Calculated properties

r²SCAN+rVV10 predicts that Cu<sub>2</sub>HgSnTeSe<sub>3</sub> (Cm) (calculated at 300 K) has a cubic forces at classical thermal displacements percent of harmonic of 24, a four phonon percent of heat carrying phonons scattering of 25 and a tunnelling percent of conductivity of 5. r²SCAN+rVV10 predicts that AgInSbSe<sub>4</sub> (Imma) (calculated at 300 K) (remark: metallic, and in good metals electrons carry most of the heat; the lattice part leaves out scattering by electrons, so may be too high) has a lattice thermal conductivity of 0.94 W/(m K), an isotopically pure lattice thermal conductivity of 0.94 W/(m K), a lattice thermal conductivity in 100 nm grains of 0.73 W/(m K), a lattice thermal diffusivity of 0.62 mm²/s, an isochoric heat capacity of 1.53 MJ/(m³ K) and a heat capacity weighted anharmonic linewidth percent of frequency of 5.6. r²SCAN+rVV10 and r²SCAN gives Ba<sub>4</sub>SnTe<sub>5</sub> (I4) a strongest Raman line of 119 cm-1, a strongest Raman line percent of area of 59, a strongest Raman line efficiency of 4100 ×10⁻⁹ per cm per sr, a total Raman efficiency of 6900 ×10⁻⁹ per cm per sr and a mean electronic permittivity of 6.59. r²SCAN + SOC gives conduction electrons in SrSnSeS (Pmm2) (remark: The undoped crystal's own electrons and holes change the coefficient by 10 μV/K or more up to 10¹⁸ per cm³ at 600 K and up to 10¹⁹ at 900 K, and the second set's often at heavier doping and lower temperature too. Those values, of which some even have their sign reversed, hang on the gap, and on giving electrons and holes the same relaxation time. r2SCAN usually makes a gap too narrow. HSE06 gives these bands a gap of 0.47 eV) a Seebeck coefficient at 300 K (doping 1e+18 per cm³) of -320 μV/K, a Seebeck coefficient at 300 K (doping 1e+19 per cm³) of -136 μV/K and a Seebeck coefficient at 300 K (doping 1e+20 per cm³) of -50 μV/K. r²SCAN predicts that ordered CuAlTe<sub>0.5</sub>Se<sub>1.5</sub> (C2) (calculated at 600 K) has a median free path (heat carriers) of 66 nm, a median speed (heat carriers) of 2.5 km/s and a median lifetime (heat carriers) of 28 ps. r²SCAN+rVV10 predicts that Ba<sub>3</sub>In<sub>2</sub>P<sub>4</sub> (Pnnm) has a rms displacement at 298 K (P, a) of 0.112 Å, a rms displacement at 298 K (P, b) of 0.093 Å and a rms displacement at 298 K (P, c) of 0.095 Å. r²SCAN+rVV10 gives BaCu2SnSeS3 (P1) an isochoric specific heat at 298 K of 0.333 J/(g K). r²SCAN predicts that Heusler ScPd<sub>2</sub>Al has a superconducting gap of 0.12 meV, a gap spread of 100 %, a London penetration depth of 41 nm, a coherence length of 770 nm, a Sommerfeld coefficient with phonon enhancement of 6.7 mJ/(K² mol of formula units) and a states of both spins at Fermi level of 0.47 per eV per atom. HSE06 gives SrHfV<sub>2</sub>O<sub>8</sub> (C2/m) an electronic permittivity of 3.41, a refractive index of 1.85, a birefringence of 0.076, a reflectance below the gap of 0.089 and an electronic polarisability of 19.6 Å³ per formula unit. r²SCAN+U and HSE06 predicts that K2FeF4 (I4/mmm) has an electronic permittivity of 2.04, an ionic permittivity of 6.22, a refractive index of 1.43, a birefringence of 0.011, a reflectance below the gap of 0.031 and an electronic polarisability of 6.90 Å³ per formula unit. r²SCAN gives YRu2P2 (I4/mmm) (remark: without LO-TO splitting) a highest zone-center phonon frequency of 415 cm⁻¹. HSE06 predicts that Lu<sub>3</sub>Y<sub>5</sub>O<sub>12</sub> (P1) has an electronic permittivity of 3.58, a refractive index of 1.89, a birefringence of 0.002, a reflectance below the gap of 0.095 and an electronic polarisability of 32.1 Å³ per formula unit. r²SCAN + SOC predicts that p-type carriers in BaNiN<sub>3</sub> (C2/m) (remark: The undoped crystal's own electrons and holes change the coefficient by 10 μV/K or more up to 10¹⁹ per cm³ at 600 K and up to 10²⁰ at 900 K, and the second set's often at heavier doping and lower temperature too. Those values, of which some even have their sign reversed, hang on the gap, and on giving electrons and holes the same relaxation time. r2SCAN usually makes a gap too narrow. HSE06 gives these bands a gap of 1.66 eV; The holes are so heavy that they may hop rather than move in bands, which the calculation assumes) has a Seebeck coefficient at 600 K (doping 1e+18 per cm³) of -52 μV/K, a Seebeck coefficient at 600 K (doping 1e+19 per cm³) of 293 μV/K, a Seebeck coefficient at 600 K (doping 1e+20 per cm³) of 404 μV/K and a Seebeck coefficient at 600 K (doping 1e+21 per cm³) of 207 μV/K. r²SCAN predicts that SrAu<sub>5</sub> (P6/mmm) has a mean phonon frequency (Sr) of 89 cm-1 and a mean phonon frequency (Au) of 84 cm-1. r²SCAN predicts that Cr<sub>3</sub>Ge (Pm-3n) has a vibrational free energy (50 K) of 40 meV/atom, a vibrational free energy (100 K) of 38 meV/atom, a vibrational free energy (200 K) of 26 meV/atom, a vibrational free energy (298 K) of 3 meV/atom, a vibrational free energy (600 K) of -108 meV/atom and a vibrational free energy (1000 K) of -314 meV/atom. r²SCAN predicts that Rb<sub>2</sub>LiAsO<sub>4</sub> (Cmc2<sub>1</sub>) has a nearest neighbours (As–O) of 1.69 Å, a nearest neighbours (Li–O) of 1.88 Å and a nearest neighbours (Rb–O) of 2.84 Å.